Calculated properties

When Na3CaBiSe4 (space group No. 215) is calculated with DFT (PBE), the ΔEf is -0.9 eV/atom.

When HfSn3O8 (space group No. 65) is calculated with DFT (PBE), the ε(0) is 15.

When La2TiO5 (space group No. 62) is calculated with r2SCANh, the theoretical energy gap is 4.7 eV.

We ran DFT (PBEsol) on a nanosheet of ZnSnI4 and found that its theoretical energy gap is 1.5 eV.

We ran PBE+D3 on Mg3BiPAs2 (space group No. 187) (remark: doubtful: it includes the strain energy of another functional's geometry) and found that its ΔEf is -0.1 eV/atom.

When TiWAl2 (space group No. 47) is calculated with EAM (force field), the bulk modulus is 116 GPa.

We ran hybrid DFT (HSE06) on HgCdSe2 (space group P3m1) (at 4 GPa) and found that its theoretical energy gap is 0.3 eV.

When WC (simple hexagonal, P-6m2) is measured, the density is 15.7 g/cm³. When tungsten monocarbide (space group No. 186) is calculated with DFT (PBE), the calculated density is 12.72 g cm⁻³, the mean NN distance is 2.006 Å, the lattice parameter along the a axis is 3.154 Å, the c-axis lattice parameter is 11.87 Å and the average distance from the W site to its 4 nearest neighbors is 2.046 Å.

When layered LiNiO2 (space group R-3m) is calculated with DFT (PBE), the cell volume per atom is 9 Å³/atom.

When Sc2GaAlO6 (space group R3) is calculated with DFT (PBEsol), the electron effective mass is 2.34 mₑ.

When Fe13Mn3 (space group No. 123) (under biaxial strain of -1.5% in the (001) plane) is calculated with MACE-MPA-0 (machine-learned potential), the strain energy Es is 2.700 meV per atom and the average in-plane stress (σxx + σyy)/2 (tensile > 0) is -2.377 GPa.

We ran DFT (PBEsol) on HfNbTi2Si4 (space group No. 47) (P = 2.5 GPa) and found that its lattice parameter along the a axis is 3.603 Å, its lattice parameter b is 4.385 Å, its c-axis lattice parameter is 7.569 Å, its calculated density is 6.659 g cm⁻³, its mean NN distance is 2.600 Å and its minimum first-shell coordination distance d_min of Hf is 2.663 Å.